First-principles data

Formula	Space group	Case	Method	Remark	Result
free-standing (001) slab of antipolar orthorhombic (Pbca) HfO2 with 4 cation layers	-	indexed on a 10.0 × 5.2 × 5.0 Å cell, bare	r²SCAN+rVV10	not checked against measurements; rough	energy of a triplet state above the singlet 4.8 eV
indium gallium oxide (amorphous, 3 In per 1 Ga)	-	O atom (bonded to 3 In and 1 Ga; 2.67 Å from the defect) at an O vacancy holding one H (charge -1; as H on metal; the missing O was bonded to 3 In and 1 Ga; nearest metals Ga at 1.3 Å, In at 1.7 Å, In at 2.6 Å, In at 2.6 Å and In at 3.7 Å)	LAK on r²SCAN geometries	such values missed their lab check; a learned potential made the glass; metals trap two of the electrons, and in HSE06 such forms are almost never as stable as charge +1	quadrupole coupling C_Q of ¹⁷O 3.10 MHz
β-Si3N4(0001) surface with 6.0 NH2 and 6.0 NH groups per nm²	-	Si atom (in C3H7Cl2Si; bonded to C and 2 Cl, and to N of the surface) of the adsorbed product of the step N-H* + Si(nPr)Cl3 → N-Si(nPr)Cl2* + HCl, coverage 0.67 per nm²	PBEsol ΔSCF on r²SCAN+rVV10 geometries	its lab check passed, but had no case like this; the product may have lower forms	core-level Si 2p3/2 binding energy (from the vacuum level of the adsorbate-free surface, calibrated to one measured line) 106.18 eV; core-level Si 2p3/2 binding-energy shift (relative to the substrate's own line) 1.63 eV
gas-phase dissociative ionization e⁻ + AlMe(NMe3) → Al(NMe3)⁺ + CH3 + 2 e⁻	-	-	r²SCAN-D4//ωB97X-D3(BJ)	not checked against measurements	thermochemical threshold energy at 0 K 7.51 eV
Zr(NMe2)4 adsorbed on hydroxylated anatase TiO2(001), with 4.7 terminal OH per nm²	-	coverage 0.78 per nm², intact	rev-vdW-DF2//r²SCAN+rVV10	not checked against measurements; the real surface's reconstruction is left out; at best metastable, as a reacted form is lower in r2SCAN+rVV10	adsorption energy (negative if bound) -1.46 eV
gas-phase TaI5···AlH3 adduct formed prior to ligand exchange to TaHI4 and AlH2I	-	singlet	ωB97X-D3(BJ)	-	entropy at 298 K and 1 bar relative to the separated reactants -126.6 J/(mol K); total Hirshfeld charge on the first reactant's atoms 0.33 e
ZrCl4 adsorbed on the clean MgO(100) surface	-	coverage 0.71 per nm², intact	ωB97M-V//r²SCAN+rVV10	not checked against measurements; a bond of the surface opens	adsorption energy (negative if bound) -2.56 eV
SiO2	P3121	α-quartz structure, in compression along [0001], other stresses relaxed	DFT (r2SCAN)	-	Young's modulus (at small strain) 104 GPa
melt-quenched amorphous InGaZnO4 (quench rate 270 K/ps)	-	Ga atom (neighbours O at 1.86, 1.87, 1.88 and 1.89 Å; nearest metal Ga at 3.10 Å; 4.35 Å from the defect) at an O vacancy holding one H (charge 0; as H on metal; the missing O was bonded to 2 In and 1 Ga; nearest metals In at 2.0 Å, Zn at 2.2 Å, Zn at 2.6 Å, Zn at 2.7 Å and Ga at 2.9 Å)	LAK on r²SCAN geometries	a learned potential made the glass; it may ionize in a larger cell	net s spin on the atom (in its PAW sphere) 0.002 electrons; net p spin on the atom (in its PAW sphere) 0.001 electrons; net d spin on the atom (in its PAW sphere) 0.000 electrons
Σ31 (651)[-111] symmetric tilt grain boundary in rock-salt TiN	-	-	DFT (r2SCAN)	not checked against measurements	grain boundary energy 2.243 J/m²; excess volume per area 0.45 Å
monoclinic ZrO2	-	silicon-for-zirconium substitution next to interstitial hydrogen, charge +1, C1 symmetry	HSE06 at r²SCAN's lattice	-	bond length H-O (at the defect) 0.982 Å; distance H···O (to the nearest acceptor that the defect's H faces) 1.732 Å; mean distance from Si to 4 O neighbours (for the defect's Si) 1.646 Å
Si3Ge (P-4m2) doped to a level of 2.5×10²⁰/cm³ by replacing 0.694% of its Si with P	-	ordered alloy, periodic array of neutral dopants, site beside 4 Si, at the undoped r2SCAN lattice, site symmetry -42m, no spin-orbit coupling	TASK on r²SCAN geometries	not checked against measurements; another form is close in energy, and other methods may prefer it; the sampled k-points may miss some valleys	Fermi level above the conduction band edge (undoped host with as many electrons in jellium) 0.299 eV
Zr(NMe2)4 adsorbed on Si(100)-(2×1), with one F on each dimer atom	-	coverage 0.85 per nm², reacted: split into ZrC4H12N2F2 (with F2 from the surface, unbound) and 2 × C2H6N (on Si), 2 Zr-N bonds opened	ωB97M-V//r²SCAN+rVV10	not checked against measurements; other products may be lower	reactive adsorption energy from the gas (negative if exothermic) -3.03 eV
single interstitial K atom in a-Al2SiO5	-	charge +1, Fermi level at mid-gap, mean over cells' lowest sites	DD-PBE0 on r²SCAN geometries	not checked against measurements; a learned potential made the glass	solution energy (against a free K atom) -3.57 eV
180° DW on (11-20) in wurtzite-type BN	-	the armchair inversion boundary, at +2% biaxial strain across the polar axis	LDA on r²SCAN+rVV10 geometries	not checked against measurements	wall energy 906.2 mJ/m²; barrier for the whole wall to move one step 953.9 mJ/m²
reaction NbF2Cl3(g) + e⁻ → NbFCl3⁺(g) + F⁻(g) + e⁻	-	-	r²SCAN-D4//ωB97X-D3(BJ)	not checked against measurements	thermochemical threshold energy at 0 K 9.39 eV
non-crystalline In–Ga–Zn oxide with [In]:[Ga]:[Zn] = 5:1:3	-	In atom (with a share of the trapped electrons; neighbours O at 2.16, 2.21, 2.33, 2.34 and 2.46 Å; nearest metal In at 2.84 Å; 3.48 Å from the defect) at interstitial H (charge -1; as a hydroxyl; nearest metals Zn at 2.5 Å, Zn at 2.6 Å, Zn at 2.6 Å, In at 2.9 Å and In at 2.9 Å)	r²SCAN ΔSCF	not checked against measurements; a learned potential made the glass; metals trap two of the electrons, and in HSE06 such forms are almost never as stable as charge +1; includes a lasting rearrangement of the glass; without the cell's charged background, about 0.2 eV higher per unit of positive charge	core-level In 3d binding-energy shift (relative to its element's mean in the defect-free film) -0.07 eV
bond-breaking step that turns adsorbed CH3O into adsorbed HCHO plus hydrogen adatom on Ni/Si-terminated NiSi(111)	-	-	rev-vdW-DF2	-	C-H distance in the transition state (breaking bond) 1.67 Å; magnitude of the transition state's imaginary frequency (rigid slab) 1000 cm-1; net Bader charge on the adsorbate in the transition state -1.08 e; zero-point correction to the forward barrier -0.19 eV
InAl7N8	Cm	Y on In's site, an ordered alloy	hybrid DFT (HSE06)	-	highest stable charge 1 e; lowest stable charge 0.00 e
HfO2/SiO2 on a (110)-oriented silicon substrate	-	Si atom (bonded to 4 O at 1.61 to 1.63 Å; 2.4 Å into the amorphous SiO2 from the Si/SiO2 interface at the channel's lower face) in a stack	r²SCAN ΔSCF on HSE06 geometries	atoms' shifts narrowly missed their lab check; one small model of the interface; the frozen core made Si's shifts 12% too large in test molecules; includes this model's interface dipole	core-level Si 2p binding-energy shift (relative to the mean line inside the Si) 3.32 eV
gas-phase ion-pair formation e⁻ + SeCl(NHMe) → SeCl⁻ + NHMe⁺ (rearranged) + e⁻	-	-	ωB97M-V//ωB97X-D3(BJ)	not checked against measurements	thermochemical threshold energy at 0 K 6.01 eV
Cr at the Cu/β-Si3N4 coincidence phase boundary, (111) plane of Cu against (0001) plane of β-Si3N4	-	most stable interstitial site, one solute atom per 0.50 nm², matched at 9:1 surface cells, rotated by 0°, Si3N4 strained by -0.3% and -0.3%	DFT (r2SCAN)	not checked against measurements; an idealized interface, with no sites tried inside the Si3N4	segregation energy from a substitutional site in bulk Cu (negative if bound) 0.25 eV
Ca-Si co-doped wurtzite AlN with 12.5% Ca and 12.5% Si on the cation sites	-	stress-free, one quasi-random Al36Ca6Si6N48 cell, single domain	DFT (r2SCAN)	not checked against measurements	elastic constant C11 329 GPa; elastic constant C12 133 GPa; elastic constant C13 105 GPa; elastic constant C33 317 GPa; elastic constant C44 99 GPa
CH2NC(CH3)NC* → CHNC(CH3)NC* + H* on Ir(111)	-	-	RPBE//rev-vdW-DF2	not checked against measurements	reaction energy (each species adsorbed separately) -0.11 eV